Calculated properties

GaMe3 adsorbed on bare bixbyite In2O3(111), coverage 0.56 per nm², intact by r2SCAN+rVV10 (remark: at best metastable, as a reacted form is lower in r2SCAN+rVV10) => E_def(surface) 0.13 eV, E_def(adsorbate) 0.39 eV, interaction energy (E_int) of the distorted fragments, adsorbate and surface -2.15 eV, nonlocal dispersion component of E_ads -0.45 eV
single adatom of Mo on Ta(110) with one quarter of its top-layer sites taken by Ni by RPBE (remark: the same calculation in r2SCAN+rVV10 missed its lab check on metal adatoms; the added element's arrangement is assumed) => atomic adsorption energy with respect to the isolated atom (negative means binding) -4.683 eV